{"formula": "AlN (space group P6_3mc) doped with 6.7×10²⁰ cm⁻³ of Si replacing 1.39% of the Al atoms", "case": "neutral-dopant supercell, cell held at the pristine r2SCAN lattice, mirror-only site symmetry, spin-orbit coupling omitted", "xc": "r²SCAN", "remark": "not checked against measurements; another form is close in energy, and other methods may prefer it", "silicon character of the conduction band edge [%]": 1.7, "CBM exchange splitting ΔEex (minority − majority) [eV]": -0.077}